compound  symmetry  theory  result
monoclinic Zr3FeSi3  C2/m  r2SCAN  rigidity modulus 95.2 GPa; modulus of elasticity 235 GPa; Poisson ratio 0.23; ρ 5.88 g/cc; incompressibility K 147 GPa; universal anisotropy 0.41
Y6Ir5Cu  Immm  r2SCAN  imaginary part of the interband dielectric function at 0.5 eV 105; imaginary part of the interband dielectric function at 0.75 eV 70; imaginary part of the interband dielectric function at 1 eV 44; imaginary part of the interband dielectric function at 1.25 eV 27; imaginary part of the interband dielectric function at 1.5 eV 17; imaginary part of the interband dielectric function at 2 eV 10
triclinic C11H10N2O5  P-1  r2SCAN+rVV10  bulk modulus B0 15 GPa
monoclinic CdMn2I6  C2/m  HSE06  calculated VBM–CBM gap 3.3 eV